crystal & symmetry & method & result \\
\hline
HfNbMnCo & F$\bar{4}$3m & r²SCAN & nearest neighbours (Hf–Co) 2.69 Å; nearest neighbours (Hf–Mn) 2.69 Å; nearest neighbours (Nb–Mn) 2.69 Å \\
Ti3Mn & P4/mmm & r²SCAN & mean Bader basin volume (Ti) 14.3 Å³; mean Bader basin volume (Mn) 18.3 Å³ \\
Ca$_3$Cu$_6$Zn$_2$ & Im$\bar{3}$m & r²SCAN & field gradient Vzz (Ca) 2.15 ×10²¹ V/m²; field gradient's asymmetry (Ca) 0.00; quadrupole coupling size (Ca) 2.12 MHz; highest NQR line (Ca) 0.454 MHz; field gradient Vzz (Cu) 5.30 ×10²¹ V/m²; field gradient's asymmetry (Cu) 0.13 \\
Hf$_2$RhIrAs$_2$ & Pm & r²SCAN & mean electron effective mass 0.10 m_e \\
Ba$_4$Pt$_3$O$_9$ & P1 & r²SCAN shifted to the HSE06 gap & onset of direct absorption at 1 per μm 3.57 eV; calculated onset above band gap 0.19 eV; onset of direct absorption at 10 per μm 4.07 eV; direct absorption at 589 nm 0.00 per μm; efficiency of an ideal solar cell 0.5 μm thick by direct absorption 1.0 % \\
RaMg$_2$Sb$_2$ & P$\bar{3}$m1 & r²SCAN+rVV10 & field gradient Vzz (Sb) -0.75 ×10²¹ V/m²; field gradient's asymmetry (Sb) 0.00; quadrupole coupling size (Sb) 9.89 MHz; highest NQR line (Sb) 2.97 MHz \\
Hf$_3$TaN & Pmn2$_1$ & r²SCAN & colour CIELAB (L*) 78; colour CIELAB (a*) -3; colour CIELAB (b*) 0.00; colour CIELAB (C*) 3 \\
Pd6Au5Sb & Immm & r²SCAN & electrons per atom (filled shells, Sb 5p) 3.1; band centre from the Fermi level (filled shells, Sb 5p) -4.91 eV \\
TlCoUS$_3$ & Cmcm & r²SCAN & net magnetic moment 0.00 μB/atom \\
Ca$_2$CuRhN$_2$ & Pmmm & r²SCAN & volume 15.8 Å³/atom \\
Hf3Zr & Pmm2 & r²SCAN & elastic constant (C44) 54.3 GPa; elastic constant (C55) 56.3 GPa; elastic constant (C66) 54.3 GPa \\
C$_{12}$H$_8$FN$_3$ & P$\bar{1}$ & r²SCAN+rVV10 & gap slope with pressure -80.9 meV/GPa; calculated gap slope with log volume 1.03 eV; calculated least direct gap slope with log volume 0.90 eV; hydrostatic bulk modulus 12.8 GPa \\
PbRuF7 & P-1 & r²SCAN+rVV10 shifted to the HSE06 gap & refractive index at 589 nm (at 37° from a) 1.94; refractive index at 589 nm (at 33° from b) 1.97; refractive index at 589 nm (at 29° from c) 1.97 \\
MnGaGe & P4/nmm & r²SCAN & interband ε2 (0.5 eV) 41; interband ε2 (0.75 eV) 27; interband ε2 (1 eV) 21; interband ε2 (1.25 eV) 28; interband ε2 (1.5 eV) 34; interband ε2 (2 eV) 19 \\
ErP$_3$O$_9$ & Cc & r²SCAN & formation energy -2.74 eV/atom \\
CaAl2S4 & Pnma & r²SCAN + spin-orbit coupling & valence spin splitting 0.00 meV; valence spin splitting coefficient α 0.00 eV Å; conduction spin splitting 0.00 meV; conduction spin splitting coefficient α 0.00 eV Å \\
HgH2SCl2 & Cmc21 & r²SCAN+rVV10 & hole mass (along a) 2.4 m_e; hole mass (along c) 3.6 m_e; hole mass (along b) 6.6 m_e \\
PbAlIO$_6$ & P312 & r²SCAN shifted to the HSE06 gap & onset of direct absorption at 1 per μm 3.57 eV; calculated onset above band gap 0.22 eV; onset of direct absorption at 10 per μm 4.19 eV; direct absorption at 589 nm 0.00 per μm; efficiency of an ideal solar cell 0.5 μm thick by direct absorption 0.9 % \\
FePd$_4$ZnGa$_2$ & P4/mmm & r²SCAN & resistivity times mean free path along worst axis 22.8 ×10⁻¹⁶ Ω m² \\
MgPdZn$_2$ & I4/mmm & r²SCAN & reflectance (450 nm) 64 %; reflectance (550 nm) 62 %; reflectance (633 nm) 63 %; reflectance (650 nm) 64 % \\
FeNi$_2$InN & P4/mmm & r²SCAN & elastic constant (C11) 297 GPa; elastic constant (C12) 134 GPa; elastic constant (C13) 116 GPa; elastic constant (C33) 347 GPa; elastic constant (C44) 72.5 GPa; elastic constant (C66) 74.0 GPa \\
C7H8AgN5O3 & P-1 & r²SCAN+rVV10 & mean Bader basin volume (Ag) 19.4 Å³; mean Bader basin volume (C) 8.5 Å³; mean Bader basin volume (O) 14.8 Å³; mean Bader basin volume (N) 11.1 Å³; mean Bader basin volume (H) 5.5 Å³ \\
Zr3Zn2Al3 & Cmcm & r²SCAN & interband ε2 (0.5 eV) 75; interband ε2 (0.75 eV) 37; interband ε2 (1 eV) 35; interband ε2 (1.25 eV) 27; interband ε2 (1.5 eV) 24; interband ε2 (2 eV) 16 \\
SbN$_2$Te$_2$ & C2/m & r²SCAN+rVV10 & nearest neighbours (N–N) 1.09 Å; nearest neighbours (Sb–Te) 2.98 Å \\